Computed values

Compound; Symmetry; Method; Result
PdMoTi4; P4/mmm, tetragonal; DFT (r2SCAN); "average Bader volume per Ti atom 12.9 Å^3; average Bader volume per Mo atom 22.0 Å^3; average Bader volume per Pd atom 22.4 Å^3"
BiPb2LiO4; Pmmn, orthorhombic; r²SCAN+rVV10; average electron effective mass 0.63 m_0
NbAsO4; Pnna, orthorhombic; r²SCAN+SOC; "valence-band spin-splitting energy 0.00 meV; linear-in-k valence-band spin-splitting parameter 0.00 eV Å; SOC-induced conduction-band spin splitting 0.00 meV; CB spin-splitting coefficient α 0.00 eV Å"
Sn2ZnNa6; C2/m, monoclinic; DFT (r2SCAN); non-SOC r2SCAN band gap 0.09 eV
NbTl3F8; P63mc, hexagonal; DFT (r2SCAN); "Vzz at the Tl nucleus -5.40 ×10²¹ V/m²; thallium electric field gradient (EFG) asymmetry parameter 0.27; Vzz at the Nb nucleus -6.59 ×10²¹ V/m²; niobium electric field gradient (EFG) asymmetry parameter 0.00; absolute value of the nuclear quadrupole coupling constant of niobium 51.0 MHz; highest Nb NQR frequency 8.50 MHz"
In4Co3; R-3m, rhombohedral; DFT (r2SCAN); "average partial charge on cobalt by Bader partitioning -0.31 e; average partial charge on indium by Bader partitioning 0.23 e"
LaSn2; Cmmm; DFT (r2SCAN); "ε1 at 633 nm -3.4; Im(ε) at 633 nm 17"
Al3InPt4Y2; P-4m2, tetragonal; DFT (r2SCAN); "ε1 at 633 nm -7.3; Im(ε) at 633 nm 13"